Within PBE, from the optical spectrum, Y3H4O2 [I4/mmm] (wavelength: 633, thickness: 10) is found to have a plasma energy of the free electrons of 2.52 eV.

PtCuIn3Sn intermetallic [Pmm2] (wavelength: 800, thickness: 10) was studied in PBEsol, from the optical spectrum, where its plasma energy of the free electrons equals 6.44 eV.

the yttrium bismuth telluride YBiTe2 [Cmcm] was studied in r2SCAN, from the optical spectrum, where its plasma energy of the free electrons equals 2.61 eV.

Y2Ir2In [Immm] was studied in r2SCAN, from the optical spectrum, where its plasma energy of the free electrons equals 3.78 eV.

Pd9Hg2Pb intermetallic [I4mm] was studied in r2SCAN, from the optical spectrum, where its plasma energy of the free electrons equals 3.54 eV.

Within PBEsol, from the optical spectrum, the titanium nickel phosphide TiNiP8 [P-31c] (wavelength: 633, thickness: 10) is found to have a plasma energy of the free electrons of 3.11 eV.

filled Re3B-type V3PN was studied in r2SCAN+rVV10, from the optical spectrum, where its plasma energy of the free electrons equals 3.64 eV.

LiMg2Ga2 intermetallic [P4/m] (wavelength: 250, thickness: 10) was studied in PBEsol, from the optical spectrum, where its plasma energy of the free electrons equals 6.38 eV.

the indium tantalum fluoride In9Ta4F24 [P-1] (wavelength: 633, thickness: 10) was studied in r2SCAN+rVV10, from the optical spectrum, where its plasma energy of the free electrons equals 2.18 eV.

o-MAX TiMo2AlC2 (wavelength: 633, thickness: 10) was studied in PBEsol, from the optical spectrum, where its plasma energy of the free electrons equals 3.35 eV.

Within r2SCAN+rVV10, from the optical spectrum, LuB2C2 [P4/mbm] is found to have a plasma energy of the free electrons of 5.33 eV.

Within r2SCAN, from the optical spectrum, Ni3Al2Si4 [P-3m1] is found to have a plasma energy of the free electrons of 6.10 eV.

the lithium bismuth antimonide LiBiSb2 [P4/mmm] (wavelength: 300, thickness: 10) was studied in PBEsol, from the optical spectrum, where its plasma energy of the free electrons equals 9.26 eV.

Within r2SCAN, from the optical spectrum, the magnesium copper germanide MgCuGe [P4/nmm] is found to have a plasma energy of the free electrons of 5.99 eV.

YMg2Ni intermetallic [Cmcm] was studied in r2SCAN, from the optical spectrum, where its plasma energy of the free electrons equals 3.50 eV.

Within r2SCAN, from the optical spectrum, Li4Hg intermetallic [I4/m] is found to have a plasma energy of the free electrons of 6.17 eV.

RbAu (rubidium auride) [I41/amd] was studied in r2SCAN, from the optical spectrum, where its plasma energy of the free electrons equals 3.97 eV.

Within r2SCAN+D3, from the optical spectrum, BaN2 [Pnma] is found to have a plasma energy of the free electrons of 3.92 eV.

Within r2SCAN, from the optical spectrum, Mg3Hg2 [P4/mbm] is found to have a plasma energy of the free electrons of 7.46 eV.

Within r2SCAN+rVV10, from the optical spectrum, Ca2Si2I [R-3m] is found to have a plasma energy of the free electrons of 4.18 eV.

the calcium ruthenium silicide Ca2Ru2Si [Immm] was studied in r2SCAN, from the optical spectrum, where its plasma energy of the free electrons equals 3.29 eV.

Within r2SCAN, from the optical spectrum, Sb5Te4 [P-3m1] is found to have a plasma energy of the free electrons of 4.07 eV.

the scandium selenide Sc4Se5 [I4/m] was studied in r2SCAN, from the optical spectrum, where its plasma energy of the free electrons equals 3.58 eV.

the indium tantalum fluoride In7Ta4F24 [P-1] (wavelength: 633, thickness: 10) was studied in r2SCAN+rVV10, from the optical spectrum, where its plasma energy of the free electrons equals 2.31 eV.

LiCaAl4 [F-43m] was studied in r2SCAN, from the optical spectrum, where its plasma energy of the free electrons equals 6.59 eV.

CsScBr3 [P63/mmc] was studied in r2SCAN+rVV10, from the optical spectrum, where its plasma energy of the free electrons equals 1.99 eV.

Within r2SCAN, from the optical spectrum, Y2MgRu2 intermetallic [Immm] is found to have a plasma energy of the free electrons of 3.57 eV.

Within r2SCAN, from the optical spectrum, Pd8Pt11Zn5 intermetallic [P4/mmm] is found to have a plasma energy of the free electrons of 3.19 eV.

Within r2SCAN+rVV10, from the optical spectrum, ordered Ta0.5Nb0.5S2 [P-3m1] is found to have a plasma energy of the free electrons of 4.57 eV.

Within r2SCAN, from the optical spectrum, Mg5InGa [Ima2] is found to have a plasma energy of the free electrons of 5.11 eV.

Within r2SCAN, from the optical spectrum, NaCl-type PaAs (wavelength: 633, thickness: 10) is found to have a plasma energy of the free electrons of 2.61 eV.

Within r2SCAN+rVV10, from the optical spectrum, Nb6RhPd [Pm-3] is found to have a plasma energy of the free electrons of 2.92 eV.